Calculated properties

sphalerite (zinc monosulfide), substitutional As on the Zn site (As$_\text{Zn}$) by DD-RSH-CAM => distance from the As atom to its nearest neighbour, S (charge +3) 2.19 Å, displacement of the As atom from the lattice site (charge +3) 0.01 Å, distance from the As atom to its nearest neighbour, S (charge +2) 2.30 Å, displacement of the As atom from the lattice site (charge +2) 0.05 Å, distance from the As atom to its nearest neighbour, S (charge +1) 2.36 Å, displacement of the As atom from the lattice site (charge +1) 0.18 Å